Calculated properties

Formula	System	Functional	Minimum S-Pt distance between adsorbate S and surface Pt [Å]
H2S adsorbed on bare Pt(111)	coverage 0.94 per nm², intact	rev-vdW-DF2	2.31